Simulation summary

Calculations on the orthorhombic TiNbMoCo(100) surface (Imm2, orthorhombic) (t_film = 9.6 Å) with DFT-HSE06 yield a work function of 3.91 eV.